Calculated properties

Q: What does ωB97M-V with measured sublimation enthalpies give for the reaction Ir(hfac)(CO)2(g) + 9/7 (CH3)3CNH2(g) → Ir(s) + 24/7 C2H2(g) + 9/7 HCN(g) + 4 CO(g) + 1/2 H2(g) + 6 HF(g) (hfac: hexafluoroacetylacetonate) (remark: this method missed its lab check)?
A: The enthalpy change of the reaction at 298 K is 10.29 eV.

Q: What does CCSD(T) with measured sublimation enthalpies give for the reaction Rh(C2H4)2(acac)(g) + 7/2 N2H4(g) → Rh(s) + 7 HCN(g) + 2 CO(g) + 11 H2(g) (acac: acetylacetonate)?
A: The enthalpy change of the reaction at 298 K is 6.28 eV.

Task: estimate the CCSD(T) with measured sublimation enthalpies result for the reaction WOCl4(g) + 8/17 (CH3)3CNH2(g) → W(s) + 5/17 CH3CCH(g) + CO(g) + 4/17 N2(g) + 4 HCl(g).
Answer: enthalpy change of the reaction at 298 K 3.11 eV

Task: estimate the CCSD(T) with measured sublimation enthalpies and rev-vdW-DF2's formation energy of the solid result for the reaction 5 Ti(C6H6)2(g) + 6 Si2Cl6(g) → Ti5Si3(s) + 10 C6H6(g) + 9 SiCl4(g).
Answer: enthalpy change of the reaction at 298 K -6.64 eV

Q: What does ωB97M(2) with measured sublimation enthalpies give for the reaction Ru(CH2CHCHCH2)(PhEt)(g) + 26/3 O3(g) → Ru(s) + 12 CO2(g) + 6 H2(g) + 2 H2O(g) (PhEt: ethylbenzene) (remark: the same calculation in ωB97M-V missed its lab check)?
A: The enthalpy change of the reaction at 298 K is -70.68 eV.

Q: What does ωB97M(2) with measured sublimation enthalpies and rev-vdW-DF2's formation energy of the solid give for the reaction TiF4(g) + 7/2 SiCl4(g) + 15/2 H2(g) → TiSi2(s) + SiHF3(g) + 1/2 SiF2(g) + 14 HCl(g) (remark: the same calculation in ωB97M-V missed its lab check)?
A: The enthalpy change of the reaction at 298 K is 9.44 eV.

Task: estimate the ωB97M-V with measured sublimation enthalpies and rev-vdW-DF2's formation energy of the solid result for the reaction MoI4(g) + 2 SiH4(g) → MoSi2(s) + 4 H2(g) + 2 I2(g) (remark: this method missed its lab check).
Answer: enthalpy change of the reaction at 298 K -1.70 eV

Task: estimate the CCSD(T) with measured sublimation enthalpies and rev-vdW-DF2's formation energy of the solid result for the reaction 5 Al(CH3CH(CH2)CH3)3(g) + ScCp2Cl(g) → Al3Sc(s) + AlCp(g) + AlCl(g) + CpH(g) + 15 CH3C(CH2)CH3(g) + 7 H2(g).
Answer: enthalpy change of the reaction at 298 K 13.38 eV

Task: estimate the ωB97M(2) with measured sublimation enthalpies and rev-vdW-DF2's formation energy of the solid result for the reaction CoH(PF3)4(g) + 2 SiH2I2(g) → CoSi2(s) + 4 PF3(g) + 1/2 H2(g) + 4 HI(g) (remark: the same calculation in ωB97M-V missed its lab check).
Answer: enthalpy change of the reaction at 298 K 4.90 eV

Task: estimate the ωB97M(2) with measured sublimation enthalpies and rev-vdW-DF2's formation energy of the solid result for the reaction 2 Ni(PF3)4(g) + 27 AlH3(N(CH3)3)(g) → Ni2Al3(s) + 24 AlF(g) + 27 N(CH3)3(g) + 57/2 H2(g) + 8 PH3(g) (remark: the same calculation in ωB97M-V missed its lab check).
Answer: enthalpy change of the reaction at 298 K 20.73 eV

Q: What does CCSD(T) with measured sublimation enthalpies give for the reaction MoH2Cp2(g) + 26/3 O3(g) → Mo(s) + 10 CO2(g) + 6 H2O(g)?
A: The enthalpy change of the reaction at 298 K is -71.93 eV.

Q: What does ωB97M(2) with measured sublimation enthalpies and rev-vdW-DF2's formation energy of the solid give for the reaction 1/2 [Cu(iPr-amd)]2(g) + 2 Al(CH3)3(g) → CuAl(s) + Al(iPr-amd)(CH3)2(g) + 4 CH3(g) (iPr-amd: N,N'-diisopropylacetamidinate) (remark: the same calculation in ωB97M-V missed its lab check)?
A: The enthalpy change of the reaction at 298 K is 4.90 eV.